Calculated properties

LaMoBO6 (P2_1, No. 4) by DFT-r2SCAN → enthalpy of formation -2.8 eV atom⁻¹